DFT results

Crystal  Case  Method  Remark  Result
a-InGaZnO4 (cooling rate 3 K/ps)  In atom (with a share of the trapped electrons; neighbours O at 2.17, 2.19, 2.23, 2.38 and 2.50 Å; nearest metal In at 2.86 Å; 1.93 Å from the defect) at an O vacancy holding one H (charge -1; as H on metal; the missing O was bonded to 2 In and 1 Zn; nearest metals In at 1.8 Å, In at 1.9 Å, Zn at 2.2 Å, Ga at 3.3 Å and Zn at 3.5 Å)  LAK on r2SCAN geometries  such values missed their lab check, which had only other elements; a learned potential made the glass; it may ionize in a larger cell; metals trap two of the electrons, and in HSE06 such forms are almost never as stable as charge +1  quadrupole coupling C_Q of ¹¹⁵In -224 MHz; field-gradient asymmetry η 0.44
amorphous In-Ga mixed oxide with a molar In-to-Ga ratio of 2:1  In atom (bonded to 5 O at 2.07 to 2.22 Å), defect-free, quenched sample 3  LAK on r2SCAN geometries  such values missed their lab check, which had only other elements; a learned potential made the glass  quadrupole coupling C_Q of ¹¹⁵In -160 MHz